Computed values

- LaPtPdIn (P-6m2), (11-20) surface, 9.2 Å film: optB88-vdW work function Φ 3.84 eV
- MnPt$_2$Al, (110)-oriented film, approximately 12 Å thick: BEEF-vdW (remark: not the ground state) work function Φ 4.84 eV
- Sc$_2$CuGa$_2$(100) surface (P4/mbm), 9.7 Å slab: HSE12s work function Φ 3.29 eV
- CaLa(110) surface (P4/nmm), 7.9 Å slab: r2SCAN work function Φ 2.81 eV